Calculated properties

crystal, space group, theory, result
MnFeZn2, P4mm, DFT (r2SCAN), magnetic polarization J 1.37 T; spin polarization at the Fermi level -19 %
Ni3Ta2Si Laves phase, -, DFT (r2SCAN), "width of the energy range where the principal components of Re ε differ in sign 0.00 eV; mean ε2 over 800–2500 nm (interband only, no Drude term) 42"
SnPbSe2, "P4/mmm, No. 123", r2SCAN+rVV10, average Bader charge of Pb 0.94 e; average Bader charge of Sn 0.91 e; average Bader charge of Se -0.93 e
NiY6Sb2, "P-62m, No. 189", r2SCAN+rVV10, per-atom electron population of the occupied Sb(5p) states 3.8; centroid of the occupied Sb 5p PDOS (EF = 0) -3.19 eV